First-principles data

1. bare TiN(100), isopropanol adsorbed, 1.16 nm² cell, gas at 10 Pa: transition-state theory on rev-vdW-DF2//r2SCAN+rVV10 (remark: not checked against measurements; its electronic state is in doubt) log10 of the equilibrium fractional coverage by the intact molecule, ignoring reactions (250 °C) -5.4
2. a-Al₂O₃ slab with 7.2 surface OH per nm², tricarbonyl(trimethylenemethane)ruthenium adsorbed on a full inhibitor layer of acetylacetone (enol) (bound by Hacac + OH* → C5H7O2* + H2O; 3.6 per nm²), 1.11 nm² cell, gas at 10 Pa: transition-state theory on HSE06-D3(BJ)//r2SCAN+rVV10 (remark: not checked against measurements; one patch of a glass that a learned potential made; the slab has a lower form; with estimated vibrations) log10 of the equilibrium fractional coverage by the intact molecule, ignoring reactions (250 °C) -8.9
3. a-Si₃N₄ with an areal density of 4.3 per nm² for NH₂ and 4.3 per nm² for NH, H2 adsorbed on a full inhibitor layer of HCOOH (bound by HCOOH + NH2* → CHO2* + NH3; 4.3 per nm²), 1.16 nm² cell, gas at 10 Pa: transition-state theory on optB88-vdW//r2SCAN+rVV10 (remark: r2SCAN+rVV10 missed its lab check on layers' densities and losses; one patch of a glass that a learned potential made; the slab has a lower form) log10 of the equilibrium fractional coverage by the intact molecule, ignoring reactions (250 °C) -7.5
4. a-SiO₂ slab with 4.1 surface OH per nm², dichlorobis(cyclopentadienyl)hafnium adsorbed on a full inhibitor layer of acetic acid (bound by AcOH + OH* → C2H3O2* + H2O; 3.4 per nm²), 1.45 nm² cell, gas at 10 Pa: transition-state theory on rev-vdW-DF2//r2SCAN+rVV10 (remark: not checked against measurements; one patch of a glass that a learned potential made; the slab has a lower form; with estimated vibrations) log10 of the equilibrium fractional coverage by the intact molecule, ignoring reactions (250 °C) -6.5
5. bare Ru(0001), bis(2,4-dimethylpentadienyl)ruthenium adsorbed on a full inhibitor layer of acetylacetone (enol) (bound by Hacac → C5H7O2* + ½ H2; 2.5 per nm²), 1.57 nm² cell, gas at 10 Pa: transition-state theory on optB88-vdW//r2SCAN+rVV10 (remark: not checked against measurements; with estimated vibrations) log10 of the equilibrium fractional coverage by the intact molecule, ignoring reactions (250 °C) -6.2
6. bare W(110), HfCl4 adsorbed on a full inhibitor layer of isopropanol (bound by iPrOH → C3H7O* + ½ H2; 4.0 per nm²), less one molecule per cell,, 1.48 nm² cell, gas at 10 Pa: transition-state theory on optB88-vdW//r2SCAN+rVV10 (remark: not checked against measurements; with estimated vibrations) log10 of the equilibrium fractional coverage by the intact molecule, ignoring reactions (250 °C) -9.0
7. a-HfO₂ slab with 6.7 surface OH per nm², tricarbonyl(trimethylenemethane)ruthenium adsorbed, 1.19 nm² cell, gas at 10 Pa: transition-state theory on ωB97M-V//r2SCAN+rVV10 (remark: not checked against measurements; one patch of a glass that a learned potential made) log10 of the equilibrium fractional coverage by the intact molecule, ignoring reactions (250 °C) -4.9
8. bare Mo(110), MoOCl4 adsorbed on a full inhibitor layer of (dimethylamino)trimethylsilane (bound by SiMe3(NMe2) → SiC5H14N* + ½ H2; 2.0 per nm²), less one molecule per cell,, 1.54 nm² cell, gas at 10 Pa: transition-state theory on rev-vdW-DF2//r2SCAN+rVV10 (remark: not checked against measurements; with estimated vibrations) log10 of the equilibrium fractional coverage by the intact molecule, ignoring reactions (400 °C) 0.0
9. clean Cu(111) surface, tricarbonyl(trimethylenemethane)ruthenium adsorbed on a full inhibitor layer of benzotriazole (bound by benzotriazole → C6H4N3* + ½ H2; 4.7 per nm²), less one molecule per cell,, 1.48 nm² cell, gas at 10 Pa: transition-state theory on r2SCAN+rVV10 (remark: not checked against measurements; with estimated vibrations) log10 of the equilibrium fractional coverage by the intact molecule, ignoring reactions (250 °C) -8.9